{"formula": "free pair of neutral calcium and molybdenum atoms", "case": "lowest electronic state found", "xc": "scalar-relativistic r2SCAN", "highest occupied orbital energy (2 Å apart) [eV]": -3.59, "highest occupied orbital energy (2.2 Å apart) [eV]": -3.32, "highest occupied orbital energy (2.4 Å apart) [eV]": -2.86, "highest occupied orbital energy (2.6 Å apart) [eV]": -3.28, "highest occupied orbital energy (2.8 Å apart) [eV]": -3.35}